Computed values

## ZrRhB4 (space group Pbam)
r2SCAN results
elastic constant (C44): 106 GPa
elastic constant (C55): 107 GPa
elastic constant (C66): 183 GPa

## CsReF8 (space group P4/nmm)
r²SCAN shifted to the HSE06 gap results
refractive index at 589 nm (across c): 1.70
refractive index at 589 nm (along c): 1.66

## In2Li2SiS6 (space group Cc)
r²SCAN shifted to the HSE06 gap results
onset of direct absorption at 1 per μm: 3.53 eV
calculated onset above band gap: 0.27 eV
onset of direct absorption at 10 per μm: 4.27 eV
direct absorption at 589 nm: 0.00 per μm
efficiency of an ideal solar cell 0.5 μm thick by direct absorption: 1.3 %

## LaY6Pd3 (space group Cmc21)
r2SCAN results
mean Bader charge (La): 0.64 e
mean Bader charge (Y): 1.20 e
mean Bader charge (Pd): -2.60 e

## Cu6La2CaBa3O13 (space group Cm)
HSE06 results
calculated band gap: 2.2 eV

## Sc3SI4Br3 (space group P3m1)
HSE06 results
calculated least direct gap: 2.69 eV
calculated band gap with spin-orbit coupling: 2.42 eV
calculated least direct gap with spin-orbit coupling: 2.42 eV

## GaAg5Sc6 (space group Cmmm)
r2SCAN results
nearest neighbours (Sc–Ga): 2.93 Å
nearest neighbours (Sc–Ag): 2.94 Å

## PbGeP2O8 (space group C2/m)
r2SCAN results
electrons per atom (filled shells, Pb 6s): 2.0
band centre from the valence band top (filled shells, Pb 6s): -4.80 eV
electrons per atom (filled shells, Pb 6p): 0.7
band centre from the valence band top (filled shells, Pb 6p): -3.31 eV
electrons per atom (filled shells, Ge 4s): 0.6
band centre from the valence band top (filled shells, Ge 4s): -9.73 eV